CH₃C(CH)C(CH₂)CH₂_ads → CH₃C(C)C(CH₂)CH₂_ads + H_ads on aluminum-terminated RuAl(100) / harmonic transition-state theory on optB88-vdW//rev-vdW-DF2 (remark: the same calculation in rev-vdW-DF2 missed its lab check on barriers) / log10 k_fwd (s⁻¹) at 200 °C -2.4 / log10 k_fwd (s⁻¹) at 300 °C 0.3 / log10 k_fwd (s⁻¹) at 400 °C 2.1 / log10 of the site-normalized backward rate constant in s⁻¹ at unit coverages, 300 °C 7.9
amorphous In-Zn oxide (In:Zn = 1:3), O atom (neighbours Zn at 1.91 Å (which has 3 O), Zn at 2.01 Å (4 O), Zn at 2.08 Å (4 O), Zn at 2.11 Å (4 O), Zn at 2.47 Å (5 O)), defect-free, quenched sample 3, 1 eV broadening, energy scale calibrated to ZnO's measured peak / r2SCAN with half a core hole (remark: such values missed their lab check; a learned potential made the glass) / rising-edge energy at 0.25 Mb in the O K-edge absorption spectrum 531.75 eV / center of mass of the O K-edge XAS spectrum between 528 and 548 eV 538.63 eV / oxygen K-edge absorption peak energy (1st of 4 peaks) 533.8 eV / O K-edge absorption peak energy (2nd of 4 peaks) 538.1 eV / O K-edge absorption peak energy (3rd of 4 peaks) 542.6 eV / energy position of peak 4 of 4 in the O K-edge X-ray absorption near-edge structure 546.8 eV
ZrTe₃ (zirconium tritelluride) in #11, r2SCAN structure, axes b < a < c / r2SCAN + SOC (remark: without dispersion, so weakly bound layers or chains may lie too far apart) / constant-mean-free-path ρλ (harmonic mean over the three principal axes) 43.7 ×10⁻¹⁶ Ω m²
monoclinic HfO2 in P21/c, F on O's site, on the O site with 3 Hf neighbours at a mean 2.08 Å, net spin 0 μB at charge +1 and 1 μB at charge 0 / HSE06 (remark: the host also self-traps holes; such values missed their lab check) / emission FWHM at 0 K for hole capture in charge state 0 0.54 eV